First-principles data

Q: What does r²SCAN give for tetragonal Mg2Ga (P4/nmm) (on the lattice of Mg2Si)?
A: The near-Fermi-level density of states (DOS, window half-width ≈ 0.2 eV) is 0.342 states/eV per atom, the direction-averaged Drude plasma frequency is 6.249 eV, the Drude ħω_p (ab-plane component) is 6.880 eV, the intraband plasma energy for polarisation parallel to the c axis is 4.739 eV, the direction-averaged resistivity scaling figure of merit (ρ_0λ) is 12.30 10⁻¹⁶ Ω m² and the in-plane ρλ product is 10.58 10⁻¹⁶ Ω m².

Task: estimate the HSE06 result for trigonal YPd2AlGa2 (P-3m1) (on the lattice of YPd2ZnGa2).
Answer: near-Fermi-level density of states (DOS, window half-width ≈ 0.2 eV) 0.383 states/eV per atom

Q: What does optB88-vdW give for hexagonal Ti3Sn?
A: The near-Fermi-level density of states (DOS, window half-width ≈ 0.2 eV) is 1.131 states/eV per atom.

Q: What does LDA+SOC give for tetragonal RuPtNiAl3 (P4mm)?
A: The near-Fermi-level density of states (DOS, window half-width ≈ 0.2 eV) is 0.299 states/eV per atom.

Q: What does PBEsol give for tetragonal Mn2Fe2Ni (I4mm) (-0.5% uniaxial strain along [001]) (remark: doubtful)?
A: The near-Fermi-level density of states (DOS, window half-width ≈ 0.2 eV) is 1.048 states/eV per atom, the spin polarization near E_F is 24.70 %, the maximum local spin moment is 2.302 μB, the E(ε) − E(0) is 0.179 meV atom⁻¹ and the axial stress under uniaxial loading (tensile positive) is -1.128 GPa.

Q: What does optB88-vdW give for PdAuNiSn2 (P3m1) (-0.5% biaxial strain in the (10-10) plane)?
A: The near-Fermi-level density of states (DOS, window half-width ≈ 0.2 eV) is 0.428 states/eV per atom, the E(ε) − E(0) is 0.286 meV atom⁻¹ and the mean in-plane stress σ_∥ (positive = tensile) is -0.307 GPa.

Q: What does BLYP give for tetragonal Rh3CuTi4 (P4/mmm)?
A: The near-Fermi-level density of states (DOS, window half-width ≈ 0.2 eV) is 1.103 states/eV per atom.

Q: What does GFN1-xTB (tight binding) give for 1T-NbSe2 (P-3m1) (+1.8% shear strain between [11-20] and [0001])?
A: The near-Fermi-level density of states (DOS, window half-width ≈ 0.2 eV) is 1.216 states/eV per atom, the avg. Fermi velocity v_F is 2.030 10⁵ m/s, the E(ε) − E(0) is 0.726 meV atom⁻¹ and the shearing stress is 0.751 GPa.

Q: What does r²SCAN give for tetragonal ZrGeSb (P4/nmm) (+2% uniaxial strain along [001], other dimensions held)?
A: The near-Fermi-level density of states (DOS, window half-width ≈ 0.2 eV) is 0.327 states/eV per atom, the E(ε) − E(0) is 5.547 meV atom⁻¹ and the axial stress under uniaxial loading (tensile positive) is 4.023 GPa.

Task: estimate the r2SCAN+D3(BJ) result for rhombohedral TiSe2 (R3m).
Answer: near-Fermi-level density of states (DOS, window half-width ≈ 0.2 eV) 0.506 states/eV per atom and avg. Fermi velocity v_F 1.374 10⁵ m/s

Q: What does HSE06 give for rhombohedral HfAs (R3m)?
A: The near-Fermi-level density of states (DOS, window half-width ≈ 0.2 eV) is 0.132 states/eV per atom.

Task: estimate the PBEsol result for rhombohedral CsSrP (R-3m).
Answer: near-Fermi-level density of states (DOS, window half-width ≈ 0.2 eV) 0.413 states/eV per atom, G_H 7.50 GPa, E_VRH 20.22 GPa, c11 33.63 GPa, c12 11.07 GPa and c13 17.83 GPa

Q: What does PBEsol give for trigonal TiVTaS6 (P3m1) (on the lattice of TiSnTaS6)?
A: The near-Fermi-level density of states (DOS, window half-width ≈ 0.2 eV) is 0.485 states/eV per atom, the spin polarization near E_F is 42.31 % and the maximum local spin moment is 1.472 μB.

Q: What does vdW-DF-C09 give for orthorhombic Al5Ga (Cmmm) (on the lattice of Al5Si)?
A: The near-Fermi-level density of states (DOS, window half-width ≈ 0.2 eV) is 0.375 states/eV per atom.

Q: What does r²SCAN give for AgCu (I41/amd)?
A: The near-Fermi-level density of states (DOS, window half-width ≈ 0.2 eV) is 0.270 states/eV per atom, the avg. Fermi velocity v_F is 12.68 10⁵ m/s, the direction-averaged Drude plasma frequency is 9.246 eV, the Drude ħω_p (ab-plane component) is 9.234 eV, the intraband plasma energy for polarisation parallel to the c axis is 9.271 eV and the direction-averaged resistivity scaling figure of merit (ρ_0λ) is 7.574 10⁻¹⁶ Ω m².

Task: estimate the HSE06 result for rhombohedral LaYSeTe (R3m).
Answer: near-Fermi-level density of states (DOS, window half-width ≈ 0.2 eV) 0.328 states/eV per atom and avg. Fermi velocity v_F 4.946 10⁵ m/s

Task: estimate the r²SCAN result for orthorhombic TiNb2Mo3 (Cmm2) (+1.2% biaxial strain in the (100) plane).
Answer: near-Fermi-level density of states (DOS, window half-width ≈ 0.2 eV) 1.004 states/eV per atom, E(ε) − E(0) 5.043 meV atom⁻¹ and mean in-plane stress σ_∥ (positive = tensile) 3.861 GPa

Task: estimate the LDA result for CaIrCuSi2 (I-4m2).
Answer: near-Fermi-level density of states (DOS, window half-width ≈ 0.2 eV) 0.422 states/eV per atom

Q: What does mBEEF give for orthorhombic Ca2RuIrGaSi (Pmm2) (+4.5% shear strain between [010] and [100])?
A: The near-Fermi-level density of states (DOS, window half-width ≈ 0.2 eV) is 0.269 states/eV per atom and the shearing stress is 3.236 GPa.

Q: What does HSE06 give for epsilon-Ag3Sn (Pmmn) (+2% biaxial strain in the (001) plane)?
A: The near-Fermi-level density of states (DOS, window half-width ≈ 0.2 eV) is 0.205 states/eV per atom and the mean in-plane stress σ_∥ (positive = tensile) is 2.011 GPa.

Q: What does LAK give for cubic NbVMo2 (F-43m)?
A: The near-Fermi-level density of states (DOS, window half-width ≈ 0.2 eV) is 0.854 states/eV per atom and the avg. Fermi velocity v_F is 5.442 10⁵ m/s.

Q: What does WC give for trigonal BaMgAg2In2 (P-3m1)?
A: The near-Fermi-level density of states (DOS, window half-width ≈ 0.2 eV) is 0.517 states/eV per atom.

Q: What does MS-PBEl give for tetragonal HfV2Al4 (I4/mmm) (on the lattice of HfV2Ga4)?
A: The near-Fermi-level density of states (DOS, window half-width ≈ 0.2 eV) is 0.451 states/eV per atom.

Q: What does optB88-vdW give for rhombohedral Ge2Si2C (R3m) (+2.4% biaxial strain in the (0001) plane, other dimensions held)?
A: The near-Fermi-level density of states (DOS, window half-width ≈ 0.2 eV) is 0.099 states/eV per atom.